Simulation summary

1. indium gallium oxide (amorphous, 2 In per 1 Ga), Ga atom (bonded to 4 O; 3.47 Å from the defect) at an O vacancy (charge +2; the missing O was bonded to 4 In; nearest metals In at 1.8 Å, In at 2.3 Å, In at 2.5 Å, In at 2.8 Å and Ga at 3.5 Å): LAK on r²SCAN geometries (remark: such values missed their lab check; a learned potential made the glass; includes a lasting rearrangement of the glass) ⁷¹Ga QCC (C_Q) -10.2 MHz
2. gallium zinc oxide (amorphous, 2 Ga per 1 Zn), Ga atom (bonded to 4 O; 2.52 Å from the defect) at an O vacancy (charge +2; the missing O was bonded to 2 Ga and 1 Zn; nearest metals Ga at 2.3 Å, Ga at 2.5 Å, Ga at 2.6 Å, Zn at 3.1 Å and Ga at 3.4 Å): HSE06 on r²SCAN geometries (remark: such values missed their lab check; a learned potential made the glass) ⁷¹Ga QCC (C_Q) -11.7 MHz
3. indium gallium oxide (amorphous, 1 In per 1 Ga), Ga atom (bonded to 4 O; 3.09 Å from the defect) at interstitial H (charge +1; as a hydroxyl; nearest metals In at 2.5 Å, Ga at 2.5 Å, Ga at 2.7 Å, Ga at 3.1 Å and Ga at 3.1 Å): HSE06 on r²SCAN geometries (remark: such values missed their lab check; a learned potential made the glass; includes a lasting rearrangement of the glass) ⁷¹Ga QCC (C_Q) 18.1 MHz
4. amorphous In-Ga-Zn oxide (In:Ga:Zn = 2:3:1), Ga atom (with a share of the trapped electrons; neighbours O at 1.86, 1.90 and 1.93 Å; nearest metal In at 2.69 Å; 4.2 Å from the defect) at an O vacancy holding one H (charge -1; as H on metal; the missing O was bonded to 1 In, 1 Ga and 2 Zn; nearest metals Zn at 1.8 Å, Zn at 1.9 Å, Ga at 2.1 Å, In at 2.4 Å and In at 3.4 Å): HSE06 on r²SCAN geometries (remark: such values missed their lab check; a learned potential made the glass; metals trap two of the electrons, and in HSE06 such forms are almost never as stable as charge +1) ⁷¹Ga QCC (C_Q) -14.7 MHz, electric field gradient asymmetry parameter 0.53
5. a-InGaZnO (In:Ga:Zn = 3:1:1), Ga atom (bonded to 4 O; to 5 O without the defect; 3.26 Å from the defect) at interstitial H (charge +1; as a hydroxyl; nearest metals Zn at 2.3 Å, Zn at 2.5 Å, In at 2.6 Å, In at 2.8 Å and In at 2.8 Å): HSE06 on r²SCAN geometries (remark: such values missed their lab check; a learned potential made the glass; includes a lasting rearrangement of the glass) ⁷¹Ga QCC (C_Q) -13.8 MHz
6. gallium zinc oxide (amorphous, 5 Ga per 1 Zn), Ga atom (bonded to 4 O at 1.85 to 1.87 Å), non-defective cell, melt-quench realization 5: HSE06 on r²SCAN geometries (remark: such values missed their lab check; a learned potential made the glass) ⁷¹Ga QCC (C_Q) -17.6 MHz
7. gallium zinc oxide (amorphous, 1 Ga per 1 Zn), Ga atom (bonded to 4 O; 2.64 Å from the defect) at interstitial H (charge +1; as a hydroxyl; nearest metals Zn at 2.2 Å, Ga at 2.3 Å, Zn at 2.4 Å, Zn at 2.6 Å and Ga at 2.6 Å): HSE06 on r²SCAN geometries (remark: such values missed their lab check; a learned potential made the glass; the sign means little, as η is near 1) ⁷¹Ga QCC (C_Q) 13.7 MHz
8. a-InGaZnO (In:Ga:Zn = 1:3:2), Ga atom (with a share of the trapped electrons; neighbours O at 1.87, 2.02 and 2.03 Å; nearest metal Zn at 2.43 Å; 2.48 Å from the defect) at interstitial H (charge -1; as a hydroxyl; nearest metals Ga at 2.5 Å, Zn at 2.5 Å, Zn at 2.6 Å, Ga at 2.7 Å and In at 2.9 Å): HSE06 on r²SCAN geometries (remark: such values missed their lab check; a learned potential made the glass; metals trap two of the electrons, and in HSE06 such forms are almost never as stable as charge +1; includes a lasting rearrangement of the glass) ⁷¹Ga QCC (C_Q) -43.3 MHz, electric field gradient asymmetry parameter 0.07
9. a-InGaZnO (In:Ga:Zn = 1:1:4), Ga atom (bonded to 4 O; 2.88 Å from the defect) at interstitial H (charge -1; as a hydroxyl; nearest metals Zn at 2.3 Å, Zn at 2.5 Å, Zn at 2.5 Å, Zn at 2.6 Å and Ga at 2.9 Å): LAK on r²SCAN geometries (remark: such values missed their lab check; a learned potential made the glass; it may ionize in a larger cell; metals trap two of the electrons, and in HSE06 such forms are almost never as stable as charge +1; includes a lasting rearrangement of the glass) ⁷¹Ga QCC (C_Q) 26.9 MHz
10. a-InGaZnO (In:Ga:Zn = 3:2:1), Ga atom (bonded to 4 O; 3.34 Å from the defect) at interstitial H (charge -1; as H on metal; nearest metals In at 1.8 Å, In at 1.9 Å, In at 2.7 Å, In at 3.0 Å and Zn at 3.2 Å): LAK on r²SCAN geometries (remark: such values missed their lab check; a learned potential made the glass; usually not the lowest form at this charge) ⁷¹Ga QCC (C_Q) 18.3 MHz
11. amorphous In-Ga-Zn oxide (In:Ga:Zn = 1:4:1), Ga atom (bonded to 4 O; 2.77 Å from the defect) at an O vacancy with one H 2.0 Å away (charge -1; as H on metal; the missing O was bonded to 1 In and 2 Ga; the metals nearest to the vacant site are Ga at 1.5 Å, In at 1.6 Å, Ga at 2.3 Å, Ga at 3.3 Å and Zn at 3.6 Å): HSE06 on r²SCAN geometries (remark: such values missed their lab check; a learned potential made the glass; metals trap two of the electrons, and in HSE06 such forms are almost never as stable as charge +1) ⁷¹Ga QCC (C_Q) 16.8 MHz
12. indium gallium oxide (amorphous, 1 In per 2 Ga), Ga atom (bonded to 4 O; 2.98 Å from the defect) at interstitial H (charge -1; as H on metal; nearest metals In at 1.8 Å, In at 2.0 Å, Ga at 2.7 Å, Ga at 2.9 Å and Ga at 3.0 Å): DFT (r2SCAN) (remark: such values missed their lab check; a learned potential made the glass; usually not the lowest form at this charge) ⁷¹Ga QCC (C_Q) 9.7 MHz, electric field gradient asymmetry parameter 0.36
13. amorphous Ga2O3, Ga atom (bonded to 5 O at 1.83 to 2.22 Å), defect-free, quenched sample 8: HSE06 on r²SCAN geometries (remark: such values missed their lab check; a learned potential made the glass) ⁷¹Ga QCC (C_Q) 22.2 MHz
14. a-InGaZnO (In:Ga:Zn = 1:3:6), Ga atom (bonded to 4 O; 4.00 Å from the defect) at an O vacancy with one H 2.5 Å away (charge -1; as H on metal; the missing O was bonded to 1 Ga and 2 Zn; the metals nearest to the vacant site are Zn at 1.3 Å, Ga at 1.7 Å, Ga at 2.8 Å, Zn at 2.9 Å and Zn at 3.4 Å): HSE06 on r²SCAN geometries (remark: such values missed their lab check; a learned potential made the glass; metals trap two of the electrons, and in HSE06 such forms are almost never as stable as charge +1) ⁷¹Ga QCC (C_Q) 10.6 MHz
15. indium gallium oxide (amorphous, 1 In per 5 Ga), Ga atom (bonded to 4 O; 3.73 Å from the defect) at an O vacancy holding two H (charge +2; as one H on metal and a hydroxyl; the missing O was bonded to 1 In and 2 Ga; nearest metals Ga at 1.8 Å, Ga at 1.9 Å, In at 2.5 Å, Ga at 3.2 Å and Ga at 3.6 Å): LAK on r²SCAN geometries (remark: such values missed their lab check; a learned potential made the glass) ⁷¹Ga QCC (C_Q) 25.0 MHz
16. gallium zinc oxide (amorphous, 1 Ga per 5 Zn), Ga atom (bonded to 4 O; 2.37 Å from the defect) at an O vacancy holding one H (charge -1; as H on metal; the missing O was bonded to 1 Ga and 3 Zn; nearest metals Ga at 1.6 Å, Zn at 1.7 Å, Zn at 2.1 Å, Zn at 2.2 Å and Zn at 3.0 Å): LAK on r²SCAN geometries (remark: such values missed their lab check; a learned potential made the glass; it may ionize in a larger cell; metals trap two of the electrons, and in HSE06 such forms are almost never as stable as charge +1) ⁷¹Ga QCC (C_Q) 16.6 MHz
17. amorphous phase of InGaZnO4 (3 K/ps quench), Ga atom (bonded to 5 O at 1.85 to 2.03 Å) (the lower in coupling of 2 such), non-defective cell, melt-quench realization 6: HSE06 on r²SCAN geometries (remark: such values missed their lab check; a learned potential made the glass) ⁷¹Ga QCC (C_Q) -17.9 MHz
18. a-InGaZnO (In:Ga:Zn = 2:1:3), Ga atom (bonded to 4 O; 3.62 Å from the defect) at interstitial H (charge +1; as a hydroxyl; nearest metals In at 2.5 Å, In at 2.7 Å, In at 2.8 Å, Zn at 2.9 Å and Zn at 3.1 Å): DFT (r2SCAN) (remark: such values missed their lab check; a learned potential made the glass) ⁷¹Ga QCC (C_Q) 12.5 MHz, electric field gradient asymmetry parameter 0.57
19. amorphous Ga-Zn oxide (Ga:Zn = 1:2), Ga atom (bonded to 4 O at 1.79 to 1.89 Å), defect-free, quenched sample 5: HSE06 on r²SCAN geometries (remark: such values missed their lab check; a learned potential made the glass; the sign means little, as η is near 1) ⁷¹Ga QCC (C_Q) -20.1 MHz
20. indium gallium oxide (amorphous, 3 In per 1 Ga), Ga atom (bonded to 5 O; 3.69 Å from the defect) at an O vacancy (charge 0; the missing O was bonded to 2 In and 1 Ga; nearest metals In at 1.6 Å, Ga at 1.6 Å, In at 2.3 Å, In at 3.2 Å and Ga at 3.5 Å): DFT (r2SCAN) (remark: such values missed their lab check; a learned potential made the glass) ⁷¹Ga QCC (C_Q) 12.1 MHz, electric field gradient asymmetry parameter 0.87
21. amorphous In-Ga-Zn oxide (In:Ga:Zn = 5:1:6), Ga atom (bonded to 4 O; 3.06 Å from the defect) at interstitial H (charge +1; as a hydroxyl; nearest metals In at 2.6 Å, Zn at 2.7 Å, In at 2.8 Å, In at 2.8 Å and Ga at 2.9 Å): HSE06 on r²SCAN geometries (remark: such values missed their lab check; a learned potential made the glass) ⁷¹Ga QCC (C_Q) -17.3 MHz
22. amorphous In-Ga-Zn oxide (In:Ga:Zn = 4:1:1), Ga atom (bonded to 5 O; 3.86 Å from the defect) at interstitial H (charge -1; as H on metal; nearest metals Zn at 1.6 Å, In at 2.4 Å, Ga at 2.9 Å, In at 3.0 Å and In at 3.0 Å): DFT (r2SCAN) (remark: such values missed their lab check; a learned potential made the glass; usually not the lowest form at this charge) ⁷¹Ga QCC (C_Q) 16.2 MHz, electric field gradient asymmetry parameter 0.10